Computed values

## gaseous InMe(nPr), name: methyl(propyl)indium
binary-encounter-Bethe (BEB) theory on G0W0 levels//ωB97X-D3(BJ) results
remark: this method missed its lab check
peak total electron-impact ionization cross section: 17.5 Å²

## gaseous MoO2S, name: dioxosulfidomolybdenum
binary-encounter-Bethe (BEB) theory on G0W0 levels//ωB97X-D3(BJ) results
remark: not checked against measurements
peak total electron-impact ionization cross section: 11.6 Å²
electron energy at the peak of the ionization cross section: 77 eV

## gaseous SiF2(OSiMe3), name: difluoro(trimethylsiloxo)silicon
binary-encounter-Bethe (BEB) theory on G0W0 levels//ωB97X-D3(BJ) results
remark: this method missed its lab check
peak total electron-impact ionization cross section: 18.4 Å²

## gaseous Al(NEt2)2, name: bis(diethylamido)aluminium
binary-encounter-Bethe (BEB) theory on G0W0 levels//ωB97X-D3(BJ) results
remark: this method missed its lab check
peak total electron-impact ionization cross section: 32.7 Å²

## gaseous IrMeCl3, name: trichloro(methyl)iridium
binary-encounter-Bethe (BEB) theory on G0W0 levels//ωB97X-D3(BJ) results
remark: not checked against measurements
peak total electron-impact ionization cross section: 19.8 Å²
electron energy at the peak of the ionization cross section: 70 eV

## gaseous InH2Br, name: bromodihydridoindium
binary-encounter-Bethe (BEB) theory on Hartree-Fock orbitals with an ωB97M-V threshold results
remark: this method missed its lab check
peak total electron-impact ionization cross section: 8.92 Å²

## gaseous Fe(C2H4)(CO)4, name: tetracarbonyl(ethylene)iron
binary-encounter-Bethe (BEB) theory on G0W0 levels//ωB97X-D3(BJ) results
remark: not checked against measurements
peak total electron-impact ionization cross section: 21.4 Å²
electron energy at the peak of the ionization cross section: 92 eV

## gaseous InMe(dmp), name: (3-dimethylaminopropyl)(methyl)indium
binary-encounter-Bethe (BEB) theory on G0W0 levels//ωB97X-D3(BJ) results
remark: this method missed its lab check
peak total electron-impact ionization cross section: 25.7 Å²

## gaseous Si(OH)(OMe)3, name: hydroxytrimethoxysilane
binary-encounter-Bethe (BEB) theory on Hartree-Fock orbitals with an ωB97M-V threshold results
remark: this method missed its lab check
peak total electron-impact ionization cross section: 16.7 Å²

## gaseous SiF3(NH2), name: aminotrifluorosilane
binary-encounter-Bethe (BEB) theory on Hartree-Fock orbitals with an ωB97M-V threshold results
remark: this method missed its lab check
peak total electron-impact ionization cross section: 7.06 Å²

## gaseous PtO, name: platinum monoxide
binary-encounter-Bethe (BEB) theory on G0W0 levels//ωB97X-D3(BJ) results
remark: not checked against measurements
peak total electron-impact ionization cross section: 8.34 Å²
electron energy at the peak of the ionization cross section: 78 eV

## gaseous InF, name: indium monofluoride
binary-encounter-Bethe (BEB) theory on G0W0 levels//ωB97X-D3(BJ) results
remark: this method missed its lab check
peak total electron-impact ionization cross section: 5.59 Å²

## gaseous Si(OMe), name: methoxosilicon
binary-encounter-Bethe (BEB) theory on Hartree-Fock orbitals with an ωB97M-V threshold results
remark: this method missed its lab check
peak total electron-impact ionization cross section: 8.01 Å²

## gaseous MoF5(NiPr2), name: (diisopropylamido)pentafluoromolybdenum
binary-encounter-Bethe (BEB) theory on G0W0 levels//ωB97X-D3(BJ) results
remark: not checked against measurements
peak total electron-impact ionization cross section: 28.3 Å²
electron energy at the peak of the ionization cross section: 91 eV

## gaseous Fe(dmbd)(CO)3, name: tricarbonyl(2,3-dimethylbutadiene)iron
binary-encounter-Bethe (BEB) theory on G0W0 levels//ωB97X-D3(BJ) results
remark: not checked against measurements
peak total electron-impact ionization cross section: 28.8 Å²
electron energy at the peak of the ionization cross section: 85 eV

## gaseous TeHEt, name: ethylhydridotellurium
binary-encounter-Bethe (BEB) theory on Hartree-Fock orbitals with an ωB97M-V threshold results
remark: this method missed its lab check
peak total electron-impact ionization cross section: 11.3 Å²

## gaseous BOF2, name: difluorooxoboron
binary-encounter-Bethe (BEB) theory on Hartree-Fock orbitals with an ωB97M-V threshold results
remark: this method missed its lab check
peak total electron-impact ionization cross section: 4.31 Å²

## gaseous TaCpCl4, name: tetrachloro(cyclopentadienyl)tantalum
binary-encounter-Bethe (BEB) theory on G0W0 levels//ωB97X-D3(BJ) results
remark: not checked against measurements
peak total electron-impact ionization cross section: 30.1 Å²
electron energy at the peak of the ionization cross section: 69 eV

## gaseous ZnH(SiMe3), name: hydrido(trimethylsilyl)zinc
binary-encounter-Bethe (BEB) theory on G0W0 levels//ωB97X-D3(BJ) results
remark: this method missed its lab check
peak total electron-impact ionization cross section: 17.1 Å²

## gaseous SiF3(NMe2), name: (dimethylamino)trifluorosilane
binary-encounter-Bethe (BEB) theory on G0W0 levels//ωB97X-D3(BJ) results
remark: this method missed its lab check
peak total electron-impact ionization cross section: 13.3 Å²

## gaseous GeBr3, name: tribromogermyl radical
binary-encounter-Bethe (BEB) theory on G0W0 levels//ωB97X-D3(BJ) results
remark: this method missed its lab check
peak total electron-impact ionization cross section: 16.3 Å²

## gaseous AlH(SiMe3), name: hydrido(trimethylsilyl)aluminium
binary-encounter-Bethe (BEB) theory on G0W0 levels//ωB97X-D3(BJ) results
remark: this method missed its lab check
peak total electron-impact ionization cross section: 18.0 Å²

## gaseous Y(NEtMe)2(OH), name: bis(ethylmethylamido)(hydroxo)yttrium
binary-encounter-Bethe (BEB) theory on Hartree-Fock orbitals with an ωB97M-V threshold results
remark: not checked against measurements
peak total electron-impact ionization cross section: 27.2 Å²
electron energy at the peak of the ionization cross section: 76 eV

## gaseous WF2(OH), name: difluoro(hydroxo)tungsten
binary-encounter-Bethe (BEB) theory on G0W0 levels//ωB97X-D3(BJ) results
remark: not checked against measurements; a ground state's spin is unsure
peak total electron-impact ionization cross section: 9.65 Å²
electron energy at the peak of the ionization cross section: 93 eV